an optimally tuned hybrid with spin-orbit coupling run on cubic CaHfF₆ finished: theoretical electronic band gap = 13.2 eV
r2SCAN+rVV10 run on ordered Cs₀.₅Rb₀.₅H (R3̄m, No. 166) finished: net magnetic moment μ = 0.0 μB/atom
r2SCAN+U run on Li₄Ni₃Fe₄O₁₁ (Imm2, No. 44) finished: net magnetic moment μ = 0.0 μB/atom
HSEsol run on K₂AgBi (Cmcm, No. 63) finished: formation energy per atom = -0.4 eV atom⁻¹
DFT (PBE) run on PbPdF₄ (I4/mcm, No. 140) finished: crystallographic density Dx = 6.59 g/cc, energy above the convex hull of competing phases = -21 meV atom⁻¹, cohesive energy = 3.68 eV atom⁻¹; vs expt.: density 6.92 g/cm³ (KBrF4 type, X-ray)
r2SCAN meta-GGA run on K2P4O11 (C2) finished: high-frequency dielectric constant ε∞ (r2SCAN) = 2.11
r2SCAN+U run on double perovskite Ca₂CrReO₆ finished: maximum atomic magnetic moment μ_max = 2.29 μ_B, saturation magnetization = 0.10 T, magnitude of the spin polarisation of the Fermi-level density of states = 100 %, energy change from FM to the most stable non-FM ordering = -89 meV per magnetic atom
r2SCAN+U run on NiMnF₆ (Fm3̄m, No. 225) finished: formation energy per atom = -2.4 eV atom⁻¹
r2SCAN meta-GGA run on GdAu2Si2 (I4/mmm) finished: net magnetic moment μ = 0.0 μB/atom
r2SCAN+D3 run on ordered Hf₀.₅Ti₀.₅NBr (Pmmn, No. 59) finished: formation energy per atom = -1.7 eV atom⁻¹
r2SCAN meta-GGA run on Mn2Cl5 (C2/c) finished: maximum atomic magnetic moment μ_max = 4.27 μ_B, saturation magnetization = 0.00 T, energy change from FM to the most stable non-FM ordering = -12 meV per magnetic atom
DFT (PBE) run on AlPO4 (P63mc) finished: theoretical electronic band gap = 5.3 eV; vs expt.: AlPO4 (phase not stated): optical gap 8.1 eV
DFT (PBE) run on Li₂Ca₂La₂Te₅ (Imm2, No. 44) finished: crystallographic density Dx = 5.02 g/cc, energy above the convex hull of competing phases = 80 meV atom⁻¹, cohesive energy = 3.89 eV atom⁻¹, density of states at the Fermi energy = 0.31 per eV per atom
r2SCAN+rVV10 run on Li₃EuSb₂ (P3̄m1, No. 164) finished: net magnetic moment μ = 0.0 μB/atom
HSE06 hybrid DFT run on Sr₂VMoO₆ (Fm3̄m, No. 225) finished: theoretical min. direct gap = 1.44 eV, crystallographic density Dx = 5.73 g/cc
GW (G0W0 from r2SCAN) run on LiBaSb (Pnma, No. 62), start: r²SCAN finished: theoretical electronic band gap = 1.4 eV